Simulation summary

a free-standing (210) film of 8 cation layers cut from antipolar orthorhombic (Pbca) HfO2, indexed on a 10.0 × 5.2 × 5.0 Å cell, bare by one-shot HSE06 on r2SCAN+rVV10 orbitals and geometries (remark: not checked against measurements) → surface energy σ (mean of both faces) 1.65 J/m^2, energy with respect to the bulk monoclinic (P21/c) phase 525.3 meV per cation, ΔE_bulk of the parent phase relative to the m-phase (P21/c) 56.9 meV per cation
isolated slab with 8 metal-atom layers built from bulk P21/c ZrO2 in the (011) orientation, surface loading of 3 H2O for every 38 Å² of each face by LDA on r2SCAN+rVV10 geometries (remark: the same calculation in r2SCAN+rVV10 missed its lab check) → surface energy σ (mean of both faces, relative to the crystal and free H2O at 0 K) -0.53 J/m^2, integral adsorption energy per H2O, starting from the uncovered film (negative for exothermic uptake) -1.751 eV
a free-standing (010) film of 6 cation layers cut from monoclinic (P21/c) Hf0.5Zr0.5O2, Hf and Zr in alternate planes, with 1 × (O added as a peroxide) on each face per 27 Å² cell by one-shot HSE06 on r2SCAN+rVV10 orbitals and geometries (remark: not checked against measurements) → surface energy σ (mean of both faces, relative to the crystal and free O2 at 0 K) 1.42 J/m^2, energy above the monoclinic bulk (space group P21/c), with O2 referenced to the free molecule at 0 K 393.4 meV per cation, adsorption energy per O atom as peroxide, relative to the bare film and O2 (negative if favorable) 0.113 eV, IE shift vs. bare film (from bulk Ev, avg. of both faces) -0.04 eV
a free-standing (100) film of 6 cation layers cut from rutile (P42/mnm) TiO2, 2×2 cell, with 3 NH3 taken up on each face per 54 Å² cell by r2SCAN+rVV10 (remark: not checked against measurements) → surface energy σ (mean of both faces, relative to the crystal and free NH3 at 0 K) 0.12 J/m^2